β-Si$_{3}$N$_{4}$, started as P63/m
functional: HSE06@PBE
theoretical energy gap: 5.71 eV
measured: Si3N4 (amorphous): band gap = 5.0 eV (298 K)

ordered Zr$_{0.5}$Hf$_{0.25}$Ti$_{0.25}$O$_{2}$ (#71)
functional: RPBE
theoretical energy gap: 2.67 eV